DFT results

| compound | space group | method | Debye temperature ΘD from the average sound velocity [K] |
|---|---|---|---|
| MgY2S4 | P-6m2 | DFT (PBE) | 190.1 |